Simulation summary

Task: estimate the PBE+D4 result for a free-standing 2D crystal of lithium bromide (+3.2% biaxial strain in its plane).
Answer: ΔE vs. the undeformed cell 7.218 meV per atom and mean in-plane stress (σxx + σyy)/2 (negative in compression) 0.909 N/m

Q: What does GFN1-xTB (tight binding) give for a free-standing 2D crystal of W2MoS4Se2 (-3% biaxial strain in its plane)?
A: The ΔE vs. the undeformed cell is 22.25 meV per atom and the mean in-plane stress (σxx + σyy)/2 (negative in compression) is -4.140 N/m.

Task: estimate the MEAM (force field) result for 4H-carborundum (+0.75% biaxial strain in the (0001) plane).
Answer: ΔE vs. the undeformed cell 2.297 meV per atom and average in-plane stress (σxx + σyy)/2 (tensile > 0) 4.701 GPa

Q: What does PET-OMAD-S (machine-learned potential) give for orthorhombic NbW2Mo in Imm2 (+1.8% shear strain between [001] and [100])?
A: The ΔE vs. the undeformed cell is 1.367 meV per atom and the σ_shear is 1.535 GPa.

Q: What does PET-MAD-S 1.6 (machine-learned potential) give for monoclinic PdAg2Cu3Sn2 in Pm (-2.4% uniaxial strain along [100])?
A: The ΔE vs. the undeformed cell is 2.135 meV per atom and the σ_uniaxial (tensile > 0) is -1.792 GPa.

Q: What does PET-MAD-S 1.6 (machine-learned potential) give for a free-standing 2D crystal of SnPbSSe (+1.5% biaxial strain in its plane)?
A: The ΔE vs. the undeformed cell is 2.804 meV per atom and the mean in-plane stress (σxx + σyy)/2 (negative in compression) is 0.611 N/m.

Task: estimate the PET-OMAD-S (machine-learned potential) result for monoclinic Ca2VN3 in C2/c (+0.75% biaxial strain in the (001) plane).
Answer: ΔE vs. the undeformed cell 0.913 meV per atom and average in-plane stress (σxx + σyy)/2 (tensile > 0) 1.408 GPa

Task: estimate the PET-OMAD-S (machine-learned potential) result for orthorhombic ordered In0.5Ga0.5As0.5Sb0.5 in Pmm2 (-1.5% biaxial strain in the (001) plane).
Answer: ΔE vs. the undeformed cell 2.644 meV per atom and average in-plane stress (σxx + σyy)/2 (tensile > 0) -1.009 GPa

Task: estimate the PBE+D3(BJ) result for InTaCl8 in P2 (+1.5% biaxial strain in the (010) plane, other dimensions held).
Answer: ΔE vs. the undeformed cell 0.417 meV per atom and average in-plane stress (σxx + σyy)/2 (tensile > 0) 0.331 GPa

Q: What does Stillinger-Weber (force field) give for a sheet of WMoSe4 (+1.5% uniaxial strain along a shortest lattice vector)?
A: The ΔE vs. the undeformed cell is 2.454 meV per atom and the σ2D (uniaxial, tensile positive) is 1.665 N/m.

Task: estimate the PET-OMat-S (machine-learned potential) result for orthorhombic BaTeF6 in Fdd2 (+1% uniaxial strain along [010]).
Answer: ΔE vs. the undeformed cell 0.222 meV per atom and σ_uniaxial (tensile > 0) 0.423 GPa

Q: What does DFT-PBEsol give for orthorhombic ordered K0.5Na0.5Ta0.5Nb0.5O3 in Pmmm (-2.4% biaxial strain in the (100) plane)?
A: The ΔE vs. the undeformed cell is 24.83 meV per atom and the average in-plane stress (σxx + σyy)/2 (tensile > 0) is -13.68 GPa.

Q: What does DFT-PBE give for tetragonal BaCu2PBr in I4mm (+3% biaxial strain in the (001) plane, other dimensions held)?
A: The ΔE vs. the undeformed cell is 11.36 meV per atom and the average in-plane stress (σxx + σyy)/2 (tensile > 0) is 2.493 GPa.

Q: What does DFT-PBEsol give for monoclinic TiGe2O6 in C2 (-3% uniaxial strain along [001])?
A: The ΔE vs. the undeformed cell is 2.603 meV per atom and the σ_uniaxial (tensile > 0) is -1.581 GPa.

Task: estimate the PET-OMAD-S (machine-learned potential) result for rhombohedral ordered Ga0.5Al0.5P in R3m (+1.5% uniaxial strain along [1-100]).
Answer: ΔE vs. the undeformed cell 1.645 meV per atom and σ_uniaxial (tensile > 0) 1.756 GPa

Q: What does PET-MAD-S 1.6+D3(BJ) (machine-learned potential) give for monoclinic Li4AgF5 in C2/m (+0.75% biaxial strain in the (001) plane)?
A: The ΔE vs. the undeformed cell is 0.373 meV per atom and the average in-plane stress (σxx + σyy)/2 (tensile > 0) is 0.808 GPa.

Task: estimate the GFN1-xTB (tight binding) result for GeSi2N4 in P21/m (-1% biaxial strain in the (001) plane).
Answer: ΔE vs. the undeformed cell 2.267 meV per atom and average in-plane stress (σxx + σyy)/2 (tensile > 0) -3.098 GPa

Q: What does MACE-MPA-0+D3(BJ) (machine-learned potential) give for Zn3InGaO6 in R3m (+2.4% biaxial strain in the (0001) plane)?
A: The ΔE vs. the undeformed cell is 9.747 meV per atom and the average in-plane stress (σxx + σyy)/2 (tensile > 0) is 5.180 GPa.

Task: estimate the PET-OMat-S (machine-learned potential) result for monoclinic ordered Hf0.5Zr0.5O2 in Pc (+2% biaxial strain in the (010) plane).
Answer: ΔE vs. the undeformed cell 12.27 meV per atom and average in-plane stress (σxx + σyy)/2 (tensile > 0) 8.552 GPa

Task: estimate the DFT-PBEsol result for B2 caesium chloride (+1.5% biaxial strain in the (111) plane).
Answer: ΔE vs. the undeformed cell 1.315 meV per atom and average in-plane stress (σxx + σyy)/2 (tensile > 0) 0.465 GPa

Q: What does PET-OMat-S (machine-learned potential) give for SnSi3O8 in C2/m (+2% uniaxial strain along [010], other dimensions held)?
A: The ΔE vs. the undeformed cell is 6.158 meV per atom and the σ_uniaxial (tensile > 0) is 10.70 GPa.

Task: estimate the PET-MAD-S 1.6 (machine-learned potential) result for a free-standing 2D crystal of HfPtSe3Te (+1.6% biaxial strain in its plane).
Answer: ΔE vs. the undeformed cell 3.958 meV per atom and mean in-plane stress (σxx + σyy)/2 (negative in compression) 0.971 N/m

Task: estimate the PET-OMAD-S+D3(BJ) (machine-learned potential) result for orthorhombic selenious anhydride in Pmc2_1 (+1% biaxial strain in the (001) plane).
Answer: ΔE vs. the undeformed cell 0.710 meV per atom and average in-plane stress (σxx + σyy)/2 (tensile > 0) 0.827 GPa

Task: estimate the CHGNet 0.3.0 (machine-learned potential) result for TiNiSi2 in Pmn21 (+1.6% biaxial strain in the (001) plane).
Answer: ΔE vs. the undeformed cell 2.607 meV per atom and average in-plane stress (σxx + σyy)/2 (tensile > 0) 1.696 GPa